Computed values

formula & space group & theory & V/N [Å^3/atom] \\
\hline
Cr8VTaHf2 & P-4m2 & AM05 & 13.4 \\